r²SCAN run on cubic LaAgZnIn in F-43m, #216 finished: enthalpy of formation = -0.4 eV atom⁻¹
GGA-PBEsol run on tetragonal PbGeO4 in I-4m2, #119 finished: enthalpy of formation = -1.1 eV atom⁻¹
PET-OMat-S+D3(BJ) (machine-learned potential) run on monoclinic Al7GaP3As4Sb in Pm, #6 finished: enthalpy of formation = -0.4 eV atom⁻¹
HSE run on hexagonal CuSnAs in P63mc, #186 finished: enthalpy of formation = 0.1 eV atom⁻¹
r2SCAN+rVV10 run on rhombohedral Ca2Rh3Cu in R-3m, #166 finished: enthalpy of formation = -0.4 eV atom⁻¹
r²SCAN run on ScCu5 in P6/mmm finished: enthalpy of formation = -0.1 eV atom⁻¹
PET-MAD-S 1.6 (machine-learned potential) run on BaAg2Al in R-3m finished: enthalpy of formation = -0.3 eV atom⁻¹
GGA-PBEsol run on orthorhombic Al3AsSb2 in Imm2, #44 finished: enthalpy of formation = -0.2 eV atom⁻¹
HSE run on tetragonal AgCu2I4 in I-4, #82 finished: enthalpy of formation = -0.4 eV atom⁻¹
PET-MAD-S 1.6 (machine-learned potential) run on rhombohedral LiK2BiCl6 in R3, #146 (remark: doubtful) finished: enthalpy of formation = -1.8 eV atom⁻¹
HSE run on GaTaSe4 in P2/c finished: enthalpy of formation = -0.6 eV atom⁻¹
DFT-LDA run on Ti3Bi in Pm-3n finished: enthalpy of formation = -0.2 eV atom⁻¹
PET-OMat-S (machine-learned potential) run on tetragonal FePt2In in P4/mmm, #123 (remark: not the ground state) finished: enthalpy of formation = -0.3 eV atom⁻¹
optB88-vdW run on triclinic Ti5Cr in P-1, #2 (remark: doubtful: it includes the strain energy of another functional's geometry) finished: enthalpy of formation = 0.0 eV atom⁻¹
GGA-PBEsol run on tetragonal TaW3 in P4/mmm, #123 finished: enthalpy of formation = -0.1 eV atom⁻¹
rev-vdW-DF2 run on monoclinic HfPtS2Se2 in Cm, #8 finished: enthalpy of formation = -0.9 eV atom⁻¹